Within HSE06, CrAlCa2F10 in P-1 is found to have an a of 5.463 Å, a b of 5.493 Å, a lattice parameter c of 7.466 Å, a mass density of 3.002 g/cm3, a mean nearest-neighbor separation of 1.895 Å and a smallest first-neighbour distance of aluminum of 1.762 Å.

Within SCAN, InTlLaAsSe4 in P2/m (remark: doubtful: it includes the strain energy of another functional's geometry) is found to have an enthalpy of formation of -0.83 eV per atom.

Within HSE06, L12 Pt3Ti (-0.5% uniaxial strain along [001]) is found to have an avg. Fermi velocity v_F of 3.564 10⁵ m/s, an elastic strain energy of 0.278 meV per atom and a σ (uniaxial, tension positive) of -1.222 GPa.

InGeP in P3m1 (on the lattice of AlGeP) was studied in HSE06, where its calculated band gap equals 1.40 eV.

Mg3Sc2Ge in Pm (on the lattice of Sc2Pb3Ge) was studied in HISS, where its density of states within about 0.2 eV of the Fermi energy equals 0.341 states/eV per atom.

Cu3Hg4Pt in Pmmm was studied in HSE06, where its enthalpy of formation equals 0.01 eV per atom.

Ni4Re in I4/m was studied in r2SCAN, where its elastic constant C33 equals 374.2 GPa, its elastic constant C44 equals 178.7 GPa, its Hill-averaged Poisson ratio equals 0.300, its polycrystalline longitudinal sound velocity equals 5.922 km/s, its transverse wave speed c_T in a polycrystalline solid equals 3.166 km/s and its θ_D from the mean sound velocity equals 471.1 K.

Within mBJ, CdZn4Se3Te2 in Cm (+1.6% biaxial strain in the (001) plane) is found to have a calculated band gap of 1.96 eV.

Within PBEsol+DMFT, MnCoGa in I4mm is found to have a calculated band gap of 0.00 eV.

Within r2SCAN+SOC, Mo2Ta4ZrHfC6 in Pm (-1.5% biaxial strain in the (010) plane) is found to have a density of states within about 0.4 eV of the Fermi energy of 0.258 states/eV per atom.

Within PET-MAD-S 1.6 (machine-learned potential), CdPd3 in Pm-3m (on the lattice of Pd3In) is found to have a polycrystalline longitudinal sound velocity of 3.994 km/s, a transverse wave speed c_T in a polycrystalline solid of 1.722 km/s and a θ_D from the mean sound velocity of 230.0 K.

Within PBEsol, UPt4Au in F-43m is found to have a magnetic moment per atom of 0.22 μ_B/atom.

Within PBEsol+DMFT, Zn3Mn2Zr in P4/mmm (-2% biaxial strain in the (001) plane) is found to have a maximum dynamically screened moment of a d shell in the paramagnetic state of 3.325 μ_B and a largest unscreened (instantaneous) d-shell local moment of 3.489 μ_B.

Pt2HfS6 in C2/m was studied in r2SCAN+rVV10, where its average electron effective mass equals 0.88 mₑ.

Cu4Pt3 in R3m was studied in r2SCAN, where its volume equals 13.4 Å3/atom.

alpha-oxygen (O) (-4.5% biaxial strain in the (100) plane) was studied in rVV10, where its longest O bond length in the first coordination shell equals 1.228 Å and its strain component in the direction normal to (100) equals 4.338 %.

Within MACE-MPA-0 (machine-learned potential), Sr2As2O2S3 in C2/m is found to have a volume of 20.9 Å3/atom.

MnLa2CaO6 in R-3 was studied in optPBE-vdW, where its volume equals 13.4 Å3/atom.

Within PBEsol, RuBe4Ge in F-43m is found to have a calculated band gap of 0.00 eV.

Within LDA (VWN), Tm2O2Se in P-3m1 (on the lattice of Tm2O2S) is found to have a magnetic moment per atom of 0.78 μ_B/atom.

Within PET-OMat-S (machine-learned potential), H4NiNBr3 in P63 is found to have an elastic constant C11 of 15.90 GPa, an elastic constant C12 of 6.52 GPa, an elastic constant C13 of 38.18 GPa, an elastic constant C33 of -90.07 GPa and an elastic constant C44 of -30.01 GPa.

Within LDA+U, NiCuO2 in C2/m (spins 120° spiral) is found to have a calculated band gap of 1.19 eV. Measurements on NiCuO2 (phase not stated) find a band gap of 2.4 eV (sol-gel film on p-Si).

MnAl in P4/mmm was studied in r2SCAN (remark: not the ground state), where its magnetic moment per atom equals 0.00 μ_B/atom.

Within PBEsol, Ag7LuO12 in Im-3 is found to have a density of states within about 0.4 eV of the Fermi energy of 0.363 states/eV per atom.

Within PET-OMat-S (machine-learned potential), boron carbide (B13C2) is found to have an enthalpy of formation of -0.10 eV per atom.

Al2Fe6PN in C2/m was studied in HSEsol, where its calculated band gap equals 0.00 eV.

Within v2-sregTM, Co5Ni in Cmmm (-0.8% uniaxial strain along [100]) is found to have a magnetic moment per atom of 1.55 μ_B/atom.

Within r2SCAN-L, 6R-TaS2 (-4.5% biaxial strain in the (0001) plane, other dimensions held) is found to have a calculated band gap of 0.00 eV.

CuFeTa2 in P4/mmm was studied in PBEsol+DMFT, where its maximum dynamically screened moment of a d shell in the paramagnetic state equals 0.975 μ_B, its largest unscreened (instantaneous) d-shell local moment equals 1.906 μ_B and its quasiparticle mass renormalisation equals 2.162.

VPt2S6 in C2/m was studied in rVV10, where its mass density equals 5.862 g/cm3, its mean nearest-neighbor separation equals 2.418 Å, its a equals 11.38 Å, its b equals 3.514 Å, its lattice parameter c equals 9.905 Å and its interaxial angle β in the conventional cell equals 115.0 degrees.

Within optB88-vdW, SbNSe in P21/c (+2% biaxial strain in the (001) plane, other dimensions held) is found to have a hole effective mass (harmonic mean over directions) of 0.324 mₑ.

ordered CdS0.6Te0.4 in Imm2 (+0.75% biaxial strain in the (010) plane) was studied in HSE06, where its calculated band gap equals 1.13 eV. Experimentally, CdS0.6Te0.4 (alloy) has an optical gap of 1.54 eV (film, direct allowed transition, Tauc plot).